Within AM05, a neutral Ga vacancy defect (VGa) (site 2 of 2) in monoclinic InGaP2 [Cm] (32-atom simulation cell, with respect to the elemental phases) (remark: doubtful: it includes the strain energy of another functional's geometry) is found to have a ΔEf of 4.42 eV.
Within TASK, monoclinic B4Si4Ge4As3P [P2] is found to have a computed band gap of 0.41 eV.
La3CrAl3Ge2 [P-62m] was studied in rMS-RPBEl, where its computed band gap equals 0.00 eV.
A B atom occupying a C lattice site (BC) (next to 3 Mo and 3 Ta) in hexagonal Ta2Mo5C3N4 [P-6m2] (doped with 16.7% boron) was studied in r²SCAN, where its unit-cell edge length a equals 2.923 Å, its lattice constant c equals 19.97 Å, its mean dopant–neighbour distance over the 6 closest atoms equals 2.278 Å and its change in cell volume per atom equals 0.696 %.